When InGaPSb (space group Pmm2) (-2.4% (001) biaxial strain) is calculated with PW91, the lowest optical phonon frequency at Γ (imaginary shown as negative) is 48.72 1/cm.
When C (space group Fd-3m) (+1.5% biaxial strain in the (001) plane) is calculated with AIREBO (force field), the lowest optical phonon frequency at Γ (imaginary shown as negative) is 1545 1/cm.
When wurtzite GaP (space group P6₃mc) (+1% axial strain along [11-20] at fixed cross-section) is calculated with GFN1-xTB (tight binding), the lowest optical phonon frequency at Γ (imaginary shown as negative) is 72.04 1/cm.
We ran PBEsol on HfAu₂ (space group I4/mmm) and found that its lowest optical phonon frequency at Γ (imaginary shown as negative) is 100.2 1/cm.
We ran MACE-MPA-0 (machine-learned potential) on InSc₃O₆ (space group R-3) and found that its lowest optical phonon frequency at Γ (imaginary shown as negative) is 117.3 1/cm.
We ran PET-MAD-S 1.6 (machine-learned potential) on K₂Mg₃Ga₃ (space group R3m) and found that its lowest optical phonon frequency at Γ (imaginary shown as negative) is 62.25 1/cm.
Experimentally, unstrained SrTiO3 (cubic, Pm-3m) has a refractive index of 2.38 (at 656.3 nm). Experimentally, unstrained SrTiO3 (perovskite, Pm-3m) has an electronic permittivity of 5.2. When cubic SrTiO3 (space group Pm-3m) (+1% biaxial strain in the (110) plane) is calculated with PBE, the lowest optical phonon frequency at Γ (imaginary shown as negative) is -181.3 1/cm, the mean high-frequency relative permittivity is 6.370 and the polarization-averaged long-wavelength refractive index is 2.524.
We ran EAM (force field) on PtCuAl₃ (space group P3m1) (+1% (0001) biaxial strain) and found that its lowest optical phonon frequency at Γ (imaginary shown as negative) is 57.01 1/cm.